According to PET-MAD-S 1.6 (machine-learned potential), the (010) surface of Hf3NbCN2 in Imm2 (9.0 Å film) has a surface energy per unit area of 1.78 J m-2.
According to PET-OMat-S (machine-learned potential), the inverse Heusler CoGaMn2(110) surface (d_slab = 6.0 Å) has a surface energy per unit area of 1.85 J m-2.
According to r²SCAN+rVV10, the (001) surface of Pd2Al in Pnma (15.6 Å film) has a surface energy per unit area of 2.08 J m-2.
According to MS1, the AlCaPt(10-10) surface in P-62m (d_slab = 17.8 Å) (remark: doubtful: it includes the strain energy of another functional's geometry) has a surface energy per unit area of 1.07 J m-2.
According to PET-OMat-S (machine-learned potential), the IrZnZr2(010) surface in P21/m (d_slab = 8.6 Å) has a surface energy per unit area of 1.70 J m-2.
At the HSE06 level, the CaLa2O6Zr(010) surface in P21/c (d_slab = 12.0 Å) shows a surface energy per unit area of 1.01 J m-2.
At the rev-vdW-DF2 level, the CaPt4Sn2Y(11-20) surface in P-6m2 (d_slab = 11.3 Å) (remark: doubtful: it includes the strain energy of another functional's geometry) shows a surface energy per unit area of 1.24 J m-2.
According to PBEsol, the MgNSc2(10-10) surface in P63/mmc (d_slab = 13.9 Å) has a surface energy per unit area of 1.51 J m-2.